Computed values

| Crystal | Symmetry | System | Method | G (small strain) [GPa] |
|---|---|---|---|---|
| IrO2 | P42/mnm | rutile-type structure, in shear on (001) along [010], other stresses relaxed | DFT (r2SCAN) | 117 |
| silver | Fm-3m, #225 | pure shear stress on the (110) plane in the [001] direction | DFT (r2SCAN) | 42 |
| Cu3Sn | Pmmn, #59 | D0ₐ-type (b < c < a), shear on the (010) plane in the [001] direction, all other stresses relaxed to zero | DFT (r2SCAN) | 58 |